Computed values

DFT-PBEsol gives the (110) surface of Ti4RuCoCu2 (P4mm) (6.5 Å film) a net magnetization of 0.0 μB/atom.
DFT-PBEsol predicts that substitutional phosphorus on the oxygen site (P_O) (4-fold site) in La2Ni2O5 (C2/c, No. 15) (1/20 substitution) has a DOS within ~0.4 eV of E_F of 0.293 states/eV per atom, a spin polarisation near the Fermi level of -3.86 %, a total spin magnetic moment of the cell of 0.972 μB and a maximum site-projected spin moment of 0.238 μB.
DFT-r2SCAN gives Zr4Zn6Al3Sn3 (Fmmm, No. 69) a mean atomic volume of 18 Å^3/atom.
PET-OMat-S (machine-learned potential) predicts that a (010) slab of Ni5Si (Cmmm, No. 65) (thickness t = 15.3 Å) has a surface energy per unit area of 2.4 J m⁻².
optPBE-vdW gives Y3RhPd2Ga3 (P-62m, No. 189) a mean atomic volume of 20 Å^3/atom.
PET-MAD-S 1.6 (machine-learned potential) gives a free-standing 2D crystal of MoVTe4 (Cm, No. 8) (number of layers: 1) (remark: doubtful: it includes the strain energy of another functional's geometry) a ΔH_f of -0.3 eV atom⁻¹.
PET-OMat-S (machine-learned potential) predicts that Ti4IrCo (P4/mmm) has a mean atomic volume of 15 Å^3/atom.
DFT-PBEsol gives Sr2PdZn (R3m, No. 160) a DOS within ~0.2 eV of E_F of 0.627 states/eV per atom.
PET-OMAD-S (machine-learned potential) gives MgAuCu2 (I4/mmm, No. 139) a compression modulus of 117 GPa.
DFT-r2SCAN predicts that a (100) slab of HfPt3Pd4 (Immm, No. 71) (thickness t = 9.8 Å) has a surface energy per unit area of 2.0 J m⁻².
DFT-HSE06 gives substitutional silicon on the germanium site (Si_Ge) in La4Ge2As (I-42d, No. 122) (1/8 substitution) a DOS within ~0.4 eV of E_F of 0.630 states/eV per atom.
DFT-r2SCAN gives HfNb2Mo (P4/mmm, No. 123) a mean atomic volume of 18 Å^3/atom.
DFT-HSE06 gives Ir4Pt4Cu3Ni3 (P1, No. 1) (remark: doubtful: it includes the strain energy of another functional's geometry) a ΔH_f of 0.1 eV atom⁻¹.
DFT-r2SCAN gives a (100) slab of LaCoGeN (P4/nmm, No. 129) (thickness t = 5.7 Å) a work function φ of 2.7 eV.
DFT-r2SCAN gives YScAgZn (F-43m, No. 216) a DOS within ~0.4 eV of E_F of 0.774 states/eV per atom.
r2SCAN+rVV10 predicts that the (001) surface of Ta2TiO6 (P42/mnm) (17.8 Å film) has a work function φ of 3.5 eV.
r2SCAN+rVV10 predicts that Sr2Ni2As2N (C2/m, No. 12) has a ΔH_f of -0.8 eV atom⁻¹.
r2SCAN+D4 gives a neutral H interstitial in BaCuN (P-1) (36-atom cell, from the pure elements) (remark: doubtful: it includes the strain energy of another functional's geometry) a formation energy of 0.2 eV.
vdW-DF-cx predicts that a (11-20) slab of Ru3Ir (P-6m2, No. 187) (thickness t = 5.4 Å) has a work function φ of 4.4 eV.
DD-RSH-CAM predicts that a neutral K vacancy in K3B6O10Cl (R3m) (60-atom cell) (remark: doubtful) has a total spin magnetic moment of the cell of 1 μB.
PET-OMat-S (machine-learned potential) gives Fe6PtNi2 (C2/m, No. 12) a lowest ω_opt(Γ) (< 0 if imaginary) of 114.7 cm-1.
r2SCAN+D3(BJ) gives a free-standing 2D crystal of ordered Hf0.75Ti0.25Te2 (R-3m, No. 166) (3 ML) a work function φ of 4.9 eV.
DFT-PBEsol predicts that a (001) slab of Cr3Co (Cmcm, No. 63) (thickness t = 4.0 Å) (remark: doubtful) has a surface energy per unit area of 3.0 J m⁻².
DFT-HSE06 predicts that IrPdNi4Ge4Si2 (I4mm, No. 107) has a DOS within ~0.4 eV of E_F of 0.334 states/eV per atom, a shear modulus (VRH average) of 41.78 GPa, a Hill Young's modulus E_H of 115.3 GPa, a highest phonon frequency at q = 0 for the cell used in the calculation of 394.1 cm-1, a VRH Poisson's ratio of 0.379 and a polycrystalline P-wave velocity of 4.917 km s⁻¹.